Simulation summary

We ran r²SCAN on a cobalt interstitial in LiNbO3-type LiTaO₃ (remark: this charge state isn't settled) and found that its Bader charge of the Co atom in charge state +6 is 1.74 e and its Bader charge of the Co atom in charge state +5 is 1.71 e. When a top Co atom (originally bonded to 5 Cl) carrying 1 OH (the surface has 1 Cl fewer) on CoCl₂(10-14) (cell area 1.49 nm²) is calculated with r²SCAN+rVV10, the atoms-in-molecules (AIM) Bader charge of Co is 1.25 e, the Σq_Bader over the ligands is -0.65 e, the outward atomic displacement of Co is -0.23 angstrom, the shortest Co–surface bond length is 2.32 angstrom and the number of surface bonds retained by the Co atom is 4. When a cobalt atom occupying a niobium lattice site in ferroelectric LiNbO₃ (R3c) is calculated with r²SCAN (remark: this charge state isn't settled), the Bader charge of the Co atom in charge state +5 is 1.70 e, the Bader charge of the Co atom in charge state +3 is 1.68 e, the Bader charge of the Co atom in charge state +1 is 1.83 e, the Bader charge of the Co atom in charge state 0 is 1.79 e, the Bader charge of the Co atom in charge state -1 is 1.73 e and the Bader charge of the Co atom in charge state -2 is 1.57 e.